Computed values

Crystal  Symmetry  Functional  States at the Fermi level [per eV per atom]
ThCr2Si2-type BaRh2As2  -  DFT-r2SCAN  0.65
Sr2Ag2In3  C2/m, monoclinic  DFT-r2SCAN  0.41
Ta3V2Ru  P4/mmm, tetragonal  DFT-r2SCAN  0.87
Zr12RhIn3  P4/mmm, tetragonal  DFT-r2SCAN  1.03
GaV2O4  I41/amd, tetragonal  r2SCAN+U  0.13
BaAu4Al8Si  P4mm, tetragonal  DFT-r2SCAN  0.26
ZrMoP  Pnma, orthorhombic  DFT-r2SCAN  0.74
LaNbN2  Pnma, orthorhombic  DFT-r2SCAN  0.31
CaPd4ZnGa2  R-3m, rhombohedral  DFT-r2SCAN  0.36
Ni2Pt2Zn3  C2/m, monoclinic  DFT-r2SCAN  0.55
HfNbTe4  P-3m1  r2SCAN+rVV10  0.38
Zr2Ni3Pt3  Pmmm  DFT-r2SCAN  0.24